Compound  Symmetry  Functional  Remark  E_rel (reference: P4mm ordering, 29% unlike pairs) [meV/atom]
tetragonal Pb2CdSnTe4  #139  MS-B86bl  doubtful: it includes the strain energy of another functional's geometry  -0.400